Simulation summary

At the GGA-PBEsol level, thorium gold germanide (ThAuGe) [#156] shows a logarithmic average phonon frequency ω_log of 7.8 meV, a clean-limit London penetration depth of 78 nm, a ξ_clean of 94 nm, a Fermi-surface variation of the superconducting energy gap Δ of 56 % and a λ⟨ω²⟩ of 71 meV².
At the an independent-particle absorption spectrum (r2SCAN+rVV10, shifted to G0W0's gap) level, sodium niobium telluride (NaNbTe2) [#160] (remark: on G0W0's gap) shows a Δn(1064 nm) of 2.214 and a 1064 nm refractive index of 4.81.
According to r2SCAN+rVV10, averaged at 300 K, manganese tin sulfide (Mn2SnS4) [#65] has an avg. mh* of 0.66 m_0.
At the r2SCAN meta-GGA level, lithium cobalt arsenide (LiCoAs) [#62] shows a net spin moment of 0.0 μB/atom.
According to HSE06 hybrid DFT, sodium cadmium oxide (Na4CdO3) [#44] has a calculated E_gap of 2.6 eV.
According to GGA-PBE, intermetallic LiMgRh3Cd [#174] has a ρ of 8.26 g/cm3, a decomposition energy (negative if stable) of 91 meV atom⁻¹, a cohesive energy of 3.69 eV atom⁻¹ and a D(EF) of 0.53 per eV per atom.
At the GGA-PBEsol level, intermetallic PaIrGa2 [#63] shows a ρ of 13.19 g/cm3 and a D(EF) of 0.39 per eV per atom.
At the r2SCAN meta-GGA level, LaY [Pmmn] shows a formation energy from the elements of 0.1 eV atom⁻¹.
At the r2SCAN meta-GGA level, cesium potassium hafnium chloride (CsKHfCl6) [#186] shows a ρ of 3.48 g/cm3, a decomposition energy (negative if stable) of 14 meV atom⁻¹ and a cohesive energy of 4.03 eV atom⁻¹.
According to r2SCAN meta-GGA, intermetallic NbOs3 [#194] has a net spin moment of 0.0 μB/atom.
According to r2SCAN, of the electrons alone, at long wavelengths, Be(N3)Cl [#12] has a double refraction of 0.351 and a refractive index (RI) of 1.639.
At the r2SCAN meta-GGA level, Na3BN2 [#139] shows a net spin moment of 0.0 μB/atom.
According to HSE06 hybrid DFT, Li2B2O5 [#18] has a calculated minimum vertical gap between the valence and conduction bands of 5.41 eV.
According to r2SCAN+rVV10, vacancy-ordered double perovskite Cs2PdBr6 has a formation energy from the elements of -1.2 eV atom⁻¹.
At the r2SCAN+rVV10 level, KGa2I3Br4 [#8] shows a volume per atom of 37 Å³/atom.
At the r2SCAN+rVV10 level, praseodymium platinum antimonide (PrPtSb) [#186] shows a volume per atom of 24 Å³/atom.
At the r2SCAN meta-GGA level, α-Na2UO4 shows a net spin moment of 0.0 μB/atom.
At the r2SCAN meta-GGA level, RhPdBe2 [Fm-3m] shows a net spin moment of 0.0 μB/atom.
At the PBEsol with the coupling to phonons level, scandium tantalum molybdenum carbide (Sc2TaMoC4) [#194] shows a Sommerfeld coefficient of 13.54 mJ/(mol K²).
According to r2SCAN+rVV10, potassium barium bromide (K2BaBr4) [#122] has a formation energy from the elements of -2.2 eV atom⁻¹.
According to r2SCAN+D4, gamma-GaSe has a formation energy from the elements of -0.7 eV atom⁻¹. In the lab, GaSe (phase not stated) shows a formation enthalpy of -146.4 kJ/mol (298 K).
At the r2SCAN+rVV10 level, Li2PbS2 [P-3m1] shows a m*_DOS,e of 1.38 m_0, an electron effective mass in the lightest direction of 0.41 m_0, an effective electron mass mn* in the direction of largest mass of 0.57 m_0, a vertical energy gap from the conduction band edge to the next band up of 1.91 eV, a density of states effective mass of holes mdh of 0.60 m_0 and a mh* along the lightest direction of 0.41 m_0.
According to r2SCAN+rVV10, calcium zinc arsenide (CaZn2As2) [#164] has a ρ of 5.19 g/cm3, a decomposition energy (negative if stable) of -96 meV atom⁻¹ and a cohesive energy of 3.14 eV atom⁻¹. As measured, CaZn2As2 (P-3m1) has a density of 5.06 g/cm³ (CaAl2Si2 type, X-ray density, X-ray diffraction).
According to r2SCAN meta-GGA, Cu3Zr5Te12 [P-3m1] has a formation energy from the elements of -0.8 eV atom⁻¹.
According to GGA-PBEsol, NiGeSe [F-43m] (wavelength: 633, thickness: 10) has a smallest eigenvalue of the plasma frequency tensor of 2.00 eV, a reflectance (633 nm) of 55 %, a LSPR quality factor −ε′/ε″ (λ = 633 nm) of 0.00, a L* of 78, an a* of 3 and a color coordinate b* of -7.
According to r2SCAN+rVV10, potassium hafnium selenide (K4Hf3Se14) [#15] has a volume per atom of 29 Å³/atom.
According to GGA-PBEsol, potassium tin oxide (K2Sn2O3) [#8] has a ρ of 4.08 g/cm3. Measurements on K2Sn2O3 (rhombohedral, R-3m) find a density of 3.98 g/cm³.
At the r2SCAN+rVV10, averaged at 300 K level, intermetallic LiScPdSn [#216] shows an avg. mh* of 0.37 m_0.
According to r2SCAN, of the electrons alone, at long wavelengths, Cs2ZrI6 [Fm-3m] has a refractive index (RI) of 1.981 and a double refraction of 0.000.
According to r2SCAN+rVV10, sodium titanium sulfide (Na2TiS3) [#12] has a min ω_opt(Γ) of 12 cm⁻¹ and a highest phonon frequency at Γ with the non-analytical term correction of 386 cm⁻¹.
According to r2SCAN+rVV10, Sb3AsO6 [P-1] has a formation energy from the elements of -1.4 eV atom⁻¹.
At the r2SCAN meta-GGA level, GeH [P63/mmc] shows a m*_DOS,e of 0.18 m_0, an electron effective mass in the lightest direction of 0.06 m_0, an effective electron mass mn* in the direction of largest mass of 1.73 m_0, a vertical energy gap from the conduction band edge to the next band up of 0.20 eV, a density of states effective mass of holes mdh of 2.09 m_0 and a mh* along the lightest direction of 0.29 m_0.